{"compound": "ThIn", "space_group": "Cmcm", "method": "DFT-r2SCAN", "remark": "the magnetic order is undecided", "net moment [μB per atom]": 0.2}
{"compound": "VOsIrZn", "space_group": "F-43m, no. 216", "method": "DFT-PBE", "net moment [μB per atom]": 0.0}
{"compound": "Ba4La2Ni3O10", "space_group": "Fmmm", "method": "r2SCAN+U", "net moment [μB per atom]": 0.0}
{"compound": "Na3Sc3Te2Se4", "space_group": "R3m", "method": "DFT-r2SCAN", "net moment [μB per atom]": 0.0}
{"compound": "Tl4CdI6", "space_group": "P4/mnc", "method": "r2SCAN+rVV10", "net moment [μB per atom]": 0.0}
{"compound": "Ca2CoFeO6", "space_group": "I4/m, no. 87", "method": "r2SCAN+U", "net moment [μB per atom]": 0.7}
{"compound": "GaSe3S3Cl3", "space_group": "P-1, no. 2", "method": "r2SCAN+D4", "net moment [μB per atom]": 0.0}
{"compound": "CaThB2N4", "space_group": "R32", "method": "r2SCAN+rVV10", "net moment [μB per atom]": 0.0}
{"compound": "Ti2SiO6", "space_group": "C2", "method": "DFT-HSE06", "net moment [μB per atom]": 0.0}
{"compound": "Hf3Cd", "space_group": "Pm-3n, no. 223", "method": "DFT-r2SCAN", "net moment [μB per atom]": 0.0}
{"compound": "BaVO3", "space_group": "Pm-3m, no. 221", "method": "r2SCAN+rVV10", "net moment [μB per atom]": 0.2}
{"compound": "LiNi2MnO4", "space_group": "P2/c", "method": "r2SCAN+U", "net moment [μB per atom]": 0.0}